First-principles data

Mg2PtAg (Cmmm); PET-MAD-S 1.6 (machine-learned potential); formation energy: -0.57 eV per atom